With spin-polarised G0W0 from r2SCAN (with PBE+U's spin-orbit coupling added), we obtain for hollandite-type MnO2 (start: r²SCAN) a r2SCAN+G0W0 band gap with SOC of 2.17 eV, an exchange splitting of the conduction band edge from G0W0 on top of r2SCAN including spin-orbit coupling of 0.00 eV and an onset of unoccupied d states measured from the conduction band bottom (G0W0+SOC, r2SCAN starting point) of 0.00 eV.
With spin-polarised G0W0 from r2SCAN (with PBEsol+U's spin-orbit coupling added), we obtain for TiVMo2O6 (space group R3) (start: r²SCAN) a r2SCAN+G0W0 band gap with SOC of 1.05 eV, an exchange splitting of the conduction band edge from G0W0 on top of r2SCAN including spin-orbit coupling of 0.25 eV and an onset of unoccupied d states measured from the conduction band bottom (G0W0+SOC, r2SCAN starting point) of 0.00 eV.
With spin-polarised G0W0 from r2SCAN (with PBE+U's spin-orbit coupling added), we obtain for VCrLi2O4 (space group No. 10) (start: r²SCAN) a r2SCAN+G0W0 band gap with SOC of 1.32 eV, an exchange splitting of the conduction band edge from G0W0 on top of r2SCAN including spin-orbit coupling of 0.82 eV and an onset of unoccupied d states measured from the conduction band bottom (G0W0+SOC, r2SCAN starting point) of 0.00 eV.
With spin-polarised G0W0 from r2SCAN (with PBE+U's spin-orbit coupling added), we obtain for elpasolite FeKCs2F6 (start: r²SCAN) a r2SCAN+G0W0 band gap with SOC of 6.58 eV, an exchange splitting of the conduction band edge from G0W0 on top of r2SCAN including spin-orbit coupling of 2.19 eV and an onset of unoccupied d states measured from the conduction band bottom (G0W0+SOC, r2SCAN starting point) of 0.00 eV.
With spin-polarised G0W0 from r2SCAN (with PBE+U's spin-orbit coupling added), we obtain for CdI2-type TiCl2 (start: r²SCAN) a r2SCAN+G0W0 band gap with SOC of 1.98 eV, an exchange splitting of the conduction band edge from G0W0 on top of r2SCAN including spin-orbit coupling of 0.00 eV and an onset of unoccupied d states measured from the conduction band bottom (G0W0+SOC, r2SCAN starting point) of 0.00 eV.